Calculated properties

According to PBEsol ΔSCF on r2SCAN+rVV10 geometries, a surface Cu atom (bonded to 9 Cu, and to Fe of the adsorbate; 0.1 Å above the adsorbate-free surface's top heavy atom) beside reacted Fe(CO)5 (split into C4FeO4 (on Cu) and CO (on Cu)) on bare (111)-oriented copper surface (coverage 1.14 per nm²) (remark: its lab check passed, but had no case like this; other products may be lower) has an EB(Cu 2p3/2) (EF = 0, calibrated to one experimental line) of 932.59 eV and a ΔBE(Cu 2p3/2) vs. the substrate peak of -0.22 eV.